Simulation summary

At the r²SCAN+U level, cubic K4U3NpO12 (space group Im-3m, no. 229) shows a size of the spin moment per uranium atom with spin-orbit interaction included of 0.86 μB and a size of the spin moment per neptunium atom with spin-orbit interaction included of 1.74 μB. According to DFT-r2SCAN, orthorhombic Ni3Pt13 (space group Amm2, no. 38) has a size of the spin moment per nickel atom with spin-orbit interaction included of 1.08 μB, a size of the spin moment per platinum atom with spin-orbit interaction included of 0.20 μB and a total spin mag. moment incl. SO coupling of 5.56 μB per formula unit. According to DFT-r2SCAN, rhombohedral NiPt2Ag (space group R3m, no. 160) has a size of the spin moment per nickel atom with spin-orbit interaction included of 1.09 μB, a size of the spin moment per platinum atom with spin-orbit interaction included of 0.17 μB and a total spin mag. moment incl. SO coupling of 1.36 μB per formula unit. At the DFT-r2SCAN level, tetragonal VAu2Zn (space group P4/mmm, no. 123) shows a size of the spin moment per vanadium atom with spin-orbit interaction included of 2.16 μB. According to r²SCAN+U, K2TlPu3O12 (space group R-3m) has a size of the spin moment per plutonium atom with spin-orbit interaction included of 1.00 μB and a total spin mag. moment incl. SO coupling of 0.97 μB per formula unit. According to r²SCAN+U+rVV10, orthorhombic TiAtCl2 (space group Amm2, no. 38) has a size of the spin moment per titanium atom with spin-orbit interaction included of 0.78 μB. At the r²SCAN+U level, Ba2FeUO6 (space group Fm-3m) shows a size of the spin moment per iron atom with spin-orbit interaction included of 4.01 μB, a size of the spin moment per uranium atom with spin-orbit interaction included of 0.94 μB and a total spin mag. moment incl. SO coupling of 5.94 μB per formula unit. At the DFT-r2SCAN level, LiTlUS3 (space group Cmcm) shows a size of the spin moment per uranium atom with spin-orbit interaction included of 1.78 μB and a total spin mag. moment incl. SO coupling of 1.88 μB per formula unit. According to r²SCAN+U, triclinic CuTi3Sn2(PO4)6 (space group P1, no. 1) has a size of the spin moment per copper atom with spin-orbit interaction included of 0.73 μB and a total spin mag. moment incl. SO coupling of 1.00 μB per formula unit. At the DFT-r2SCAN level, trigonal TlMnTeO6 (space group P312, no. 149) shows a size of the spin moment per thallium atom with spin-orbit interaction included of 0.15 μB, a size of the spin moment per manganese atom with spin-orbit interaction included of 2.38 μB and a total spin mag. moment incl. SO coupling of 2.30 μB per formula unit.